Calculated properties

r²SCAN+rVV10 gives orthorhombic CsPmCdSe3 (Cmcm, No. 63) a VBM-referenced center of mass of the occupied Se 4p partial DOS of -1.52 eV.